Va_{Zn} in O9V2Zn4 in P21 (2a site (0.26, 0.38, 0.74), most favorable growth conditions for the defect) was studied in r2SCAN with HSE06 band edges (remark: further charges may be stable), where its formation energy in the +2 charge state with the Fermi level at the valence band maximum equals 2.56 eV, its formation energy in the +1 charge state with the Fermi level at the valence band maximum equals 3.39 eV, its formation energy in the 0 charge state with the Fermi level at the valence band maximum equals 4.03 eV and its formation energy in the -2 charge state with the Fermi level at the valence band maximum equals 6.17 eV.
Within HSE, As_{P} in Li3P7 in P212121 (at (0.03, 0.93, 0.23), Wyckoff 4a) is found to have a (0/2−) level relative to the valence band maximum of 2.22 eV and a (0/2−) level's depth below the conduction band minimum of 0.32 eV.
The (0001) surface of LaSi10 in P63/mmc (ending in LaSi10 over LaSi10) was studied in r²SCAN, where its surface energy per unit area equals 0.8 J m-2.
Ba_{K} in K2Te in Fm-3m was studied in r2SCAN+rVV10 with HSE06 band edges, where its (+/0) level relative to the valence band maximum equals 2.85 eV and its (+/0) level's depth below the conduction band minimum equals 0.14 eV.
Al on Sn's site in Ca2SnO4 in Pbam (in the growth that favours it most) was studied in r2SCAN with HSE06 band edges, where its defect formation energy with E_F halfway between the VBM and CBM equals 1.16 eV.
Within r²SCAN, filled skutterudite Fe4LaP12 is found to have a Fe–P nearest-neighbor distance of 2.25 Å and a La–P nearest-neighbor distance of 3.00 Å.
Within r²SCAN, a dilute Zr solute in AlTi3N4 in Pm-3m (remark: it replaces Al; with a chemical potential of -2.23 eV for the replaced atom) is found to have a solution energy relative to the elemental solute of -4.88 eV.
Ge on Al's site next to Mg on Al's site in α-Al2O3 in R-3c was studied in HSE (remark: some electrons of Ge_Al–Mg_Al(-4) may be the host's own; shallow levels aren't counted), where its q_min (most negative stable charge) equals -4 e.
O vacancy in Sr3WO6 in R-3 (site 18f at 0.03 0.18 0.41) was studied in HSE (remark: further charges may be stable), where its (2+/+) level relative to the valence band maximum equals 3.49 eV, its (2+/+) level's depth below the conduction band minimum equals 1.25 eV, its (+/0) level relative to the valence band maximum equals 4.09 eV and its (+/0) level's depth below the conduction band minimum equals 0.64 eV.
Within r2SCAN+rVV10 with HSE06 band edges, v_{N} in C17H16N2 in P-1 (2i site at (0.17, 0.87, 0.19), in equilibrium with the host's decomposition products) is found to have a formation energy in the +1 charge state with the Fermi level at the valence band maximum of -0.28 eV, a formation energy in the 0 charge state with the Fermi level at the valence band maximum of 0.08 eV and a formation energy in the -1 charge state with the Fermi level at the valence band maximum of 3.14 eV.
a (010)-oriented Br4Os surface in Pbca (terminated by half a plane of Br, with half a plane of Br and Os beneath) was studied in r2SCAN+rVV10, where its local magnetic moment of the topmost Os atoms equals 1.09 μ_B.
Within r²SCAN, a (100)-oriented IrRh3Sb4Sr2 surface in P-4m2 (SrRh2Sb2-terminated, with SrRhIrSb2 beneath) is found to have a work function φ of 3.9 eV.